Calculated properties

- rock salt thorium monocarbide(001), t$_{film}$ = 13.2 Å: rMS-RPBEl (remark: doubtful: it includes the strain energy of another functional's geometry) surface energy 0.85 J/m²
- intermetallic Ti$_2$Ni$_2$Ga(101) (No. 127), t$_{film}$ = 9.6 Å: r2SCAN mean distance to the nearest neighbour 2.394 Å, distance between the film's outermost nuclei 8.971 Å, shortest distance between two atoms 2.273 Å
- Be$_2$SnGeP$_4$ (No. 82): PET-OMAD-S (machine-learned potential) formation energy -0.25 eV per atom
- Ti$_3$Pd$_3$Ge$_2$Si, slab model of the (10-10) surface, ca. 11 Å thick, in the ordered crystal's own setting, outermost Ge sites occupied by Ta: r2SCAN density of states within about 0.2 eV of the Fermi level 0.961 states/eV per atom
- intermetallic La$_2$Pd$_3$AuGa$_4$ (No. 115), neutral Au-on-La antisite defect (AuLa), 30-atom host supercell, chemical potentials taken from the elemental phases: PBEsol formation energy 3.18 eV
- Ca$_2$Pb$_4$TeSe$_3$S$_2$ (No. 25): HSE06 density 6.498 g/cm³, mean distance to the nearest neighbour 2.969 Å, lattice constant a 4.285 Å, lattice constant b 6.153 Å, lattice constant c 12.96 Å, mean distance from Te to its 6 nearest neighbours 3.165 Å
- intermetallic TiZnGa(11-20) (No. 187), t$_{film}$ = 12.5 Å: rev-vdW-DF2 (remark: doubtful: it includes the strain energy of another functional's geometry) surface energy 1.54 J/m²
- intermetallic Ti$_2$PdCu$_2$ (No. 129): PBEsol bulk modulus 161 GPa
- W$_2$AlGaSe$_8$ (tungsten aluminum gallium selenide) (No. 8): r2SCAN shear modulus (Hill average) 33.29 GPa, Young's modulus (Hill average) 83.45 GPa, energy of mixing from WAlSe4 and WGaSe4 in the C2/m structure 0.373 meV/atom, Poisson's ratio (Hill average) 0.254, longitudinal speed of sound in a polycrystal 3.814 km/s, transverse speed of sound in a polycrystal 2.191 km/s
- intermetallic Au$_4$InSn$_2$ (No. 55): r2SCAN lattice constant a 7.356 Å, lattice constant b 10.38 Å, lattice constant c 4.159 Å, density 11.93 g/cm³, mean distance to the nearest neighbour 2.754 Å, shortest distance between two atoms 2.695 Å
- intermetallic Ta$_3$WMo$_2$ (No. 123): HISS density of states within about 0.2 eV of the Fermi level 0.654 states/eV per atom
- PdRhSe$_3$ (palladium rhodium selenide) (No. 148), (10-10) slab, t$_{film}$ = 3.7 Å: optB88-vdW ionization energy 5.15 eV
- intermetallic Zr$_3$RuZn$_2$ (No. 164), Ni-on-Zn substitution (NiZn), 1-in-12 replacement: r2SCAN substitution energy -0.05 eV
- TaSiP(100) (No. 129), t$_{film}$ = 5.1 Å: PET-OMat-S (machine-learned potential) surface energy 2.04 J/m²
- Cu4Sn (P4/nbm): r2SCAN density 8.446 g/cm³, mean distance to the nearest neighbour 2.445 Å, lattice constant a 4.856 Å, lattice constant c 6.219 Å, mean distance from Sn to its 8 nearest neighbours 2.714 Å
- PtTiNb$_2$S$_8$ (platinum titanium niobium sulfide) (No. 156): HISS density of states within about 0.4 eV of the Fermi level 0.291 states/eV per atom
- HgMg$_2$ZnTe$_4$ (mercury magnesium zinc telluride) (No. 25): WC volume 33.1 Å³ per atom
- Ti2V3Si4 (P21/c), (010) surface, 6.4 Å film: r2SCAN mean distance to the nearest neighbour 2.443 Å, distance between the film's outermost nuclei 5.281 Å, shortest distance between two atoms 2.351 Å
- intermetallic Hf$_2$CoNi$_6$, slab model of the (001) surface, around 12 Å in thickness, indices relative to the ordered structure's axes: PBEsol density of states within about 0.2 eV of the Fermi level 1.115 states/eV per atom, spin polarisation near the Fermi level -23.29 %, largest spin moment on one atom 0.719 μB
- intermetallic Sc$_2$HfZr$_4$Ti (No. 123), neutral He at an interstitial site ($\mathrm{He_{i}}$), supercell size: 32 atoms: r2SCAN largest shift of a host atom 0.250 Å
- intermetallic Mn$_3$Fe$_3$Ni$_4$ (No. 123): MEAM (force field) volume 11.7 Å³ per atom
- Hf$_3$Si$_2$ (hafnium silicide) (No. 127), Al-on-Si substitution (AlSi), 1-in-12 replacement: SevenNet-0 (machine-learned potential) substitution energy 1.23 eV
- Cs$_2$NbBr$_2$I$_4$ (No. 139), neutral Br self-interstitial ($\mathrm{Br_{i}}$), 36-atom host supercell, chemical potentials taken from the elemental phases: r2SCAN+SOC (remark: doubtful: it includes the strain energy of another functional's geometry) formation energy -0.05 eV
- Sc$_4$Bi$_4$Te$_3$Se (No. 107): PBEsol (remark: doubtful: the cell and its end members may not have kept one structure) energy of mixing from ScBiTe and ScBiSe in the P4/nmm structure 13.66 meV/atom